{"compound": "AlCrLa₃S₇", "space_group": "No. 173", "system": "neutral S vacancy (site 2 of 3), 24-atom cell", "method": "r2SCAN+rVV10", "total spin magnetic moment of the cell [μ_B]": 8, "largest single-site spin moment (m_max) [μ_B]": 3.675}
{"compound": "La₂MgY", "space_group": "No. 99", "system": "neutral La on the Mg site, 32-atom cell, from the pure elements", "method": "HSE06", "remark": "doubtful: it includes the strain energy of another functional's geometry", "formation enthalpy [eV]": 0.82}
{"compound": "zinc aluminate spinel", "system": "As at the Zn position, 1 in 4", "method": "TASK", "total spin magnetic moment of the cell [μ_B]": 0.995, "largest single-site spin moment (m_max) [μ_B]": 0.446}
{"compound": "Ag₃Al₃Co", "space_group": "No. 160", "method": "EAM (force field)", "bulk modulus B [GPa]": 110}
{"compound": "RbCaF3", "space_group": "P4/mbm", "system": "Cs substituting for Rb, 1 in 6", "method": "r²SCAN", "a-axis length [angstrom]": 6.294, "lattice parameter c [angstrom]": 4.470, "average of the 12 shortest interatomic distances from the doping site [angstrom]": 3.188, "ΔV_atom/V_atom [%]": 1.090}
{"compound": "Ge₃O₂Sc₄Y₂", "space_group": "No. 139", "system": "Si at the Ge position (9-fold site), 16.7% Si", "method": "HISS", "density of states N(E) averaged over approximately EF ± 0.4 eV [states/eV per atom]": 0.405}
{"compound": "MgS₂", "space_group": "No. 205", "system": "(001) face, 12.1 Å film", "method": "PBEsol", "electron affinity [eV]": 3.22}
{"compound": "Al₂Ir₂NiZnZr₃", "space_group": "No. 38", "system": "(010) face, 6.1 Å film", "method": "PBEsol", "surface energy σ [J/m²]": 2.34}
{"compound": "AgSr₂", "space_group": "No. 12", "system": "(001) face, 15.0 Å film", "method": "r²SCAN", "surface energy σ [J/m²]": 0.49}
{"compound": "AlCaPdSi₂", "space_group": "No. 119", "system": "Ga at the Si position, 1 in 18", "method": "r2SCAN+SOC", "density of states N(E) averaged over approximately EF ± 0.4 eV [states/eV per atom]": 0.202}
{"compound": "Hg₄SSe₂Te", "space_group": "No. 25", "system": "Ag at the Hg position (next to 2 Se and 2 Te), 1 in 16", "method": "HSE06", "theoretical energy separation between the highest filled and lowest empty states [eV]": 0.000}
{"compound": "Al₄Ba₂GeSi₃", "space_group": "No. 115", "system": "neutral Al vacancy (site 1 of 3), 30-atom cell", "method": "PBEsol", "density of states N(E) averaged over approximately EF ± 0.4 eV [states/eV per atom]": 0.297}